DFT results

Within DFT-PBE, a neutral missing carbon atom (V_C) (site 1 of 3) in Zr3Ti2C5 (space group C2/m) (30-atom cell, from the pure elements) is found to have a formation energy E_f of 0.53 eV.